Calculated properties

When triclinic NiGa₁₁Se₃₀ (nickel gallium selenide) (space group P1, triclinic) is calculated with r2SCAN+rVV10, the formation energy is -0.42 eV per atom.